Calculated properties

We ran HSE06 ΔSCF on a Ga atom (bonded to 1 H at 1.82 Å and 4 N at 1.98 to 2.06 Å; bonded to the added H; 3.4 Å into the GaN from the interface at the Ga face (0001) of GaN) at interstitial H (charge -1; 2.7 Å into the GaN from the interface at the Ga face (0001) of GaN) in a stack of Al₂O₃ layer on the (0001) surface of GaN (remark: atoms' shifts narrowly missed their lab check; one small model of the interface; the glass has partly ordered) and found that its core-level Ga 2p binding-energy shift (relative to the mean line inside the GaN without the defect) is -0.58 eV.

When a Ga atom (with a share of the trapped electrons; neighbours O at 1.86, 1.87 and 1.91 Å; nearest metal In at 2.64 Å; 2.58 Å from the defect) at an O vacancy holding one H (charge -1; as H on metal; the missing O was bonded to 1 In, 1 Ga and 1 Zn; nearest metals Zn at 1.7 Å, In at 2.0 Å, Ga at 2.6 Å, Ga at 3.4 Å and Ga at 3.6 Å) in melt-quenched amorphous InGaZnO₄ (quench rate 3 K/ps) is calculated with HSE06 ΔSCF on r²SCAN geometries (remark: not checked against measurements; a learned potential made the glass; metals trap two of the electrons, and in HSE06 such forms are almost never as stable as charge +1; without the cell's charged background, about 0.2 eV higher per unit of positive charge), the core-level Ga 2p binding-energy shift (relative to its element's mean in the defect-free film) is -0.39 eV.